At the r²SCAN+rVV10 level, a threefold-coordinated Si atom (O_3≡Si•) near the interface of SiO2 on polar 4H-SiC faces (4.6 Å into the amorphous SiO2 from interface 1, the Si face, (0001), of 4H-SiC against SiO2, total charge 0, reaction: Si-H + H2S → Si-SH + H2) (remark: one path at one site in one model; an end point may not be fully relaxed; not checked against measurements) shows an energy of the initial state relative to the neutral passivated site alone and H2S in the gas of -0.10 eV and an energy of the transition state relative to the neutral passivated site alone and H2S in the gas of 1.89 eV.